Computed values

HSE06@PBE predicts that tetragonal CdZnC4N4S4 (space group I-4) (+2.4% [001] uniaxial strain, lateral dimensions fixed) has a computed minimum direct band gap of 5.002 eV. PBE+U predicts that orthorhombic Mn4Ag3O8 (space group Pmmn) has a largest single-site spin moment (m_max) of 3.900 μ_B. HSE gives a nanosheet of IrRuCl6 (uniaxial strain of +2% parallel to the shortest primitive vector) a largest single-site spin moment (m_max) of 0.870 μ_B. r²SCAN gives a nanosheet of InOCl an ionisation energy of 8.08 eV. rev-vdW-DF2 predicts that tetragonal HgCdTe2 (space group P-4m2) has a mean atomic volume of 36.5 A^3/atom. GGA-PBEsol predicts that L11 PdPt has a mean atomic volume of 14.7 A^3/atom. LDA (VWN) gives orthorhombic Ni2OSI2 (space group Pmm2) (+3.6% shear, axes [010] and [001]) a computed VBM–CBM gap of 0.00 eV. rev-vdW-DF2 gives GeScSbTe4 (space group R3m) a mean atomic volume of 30.0 A^3/atom.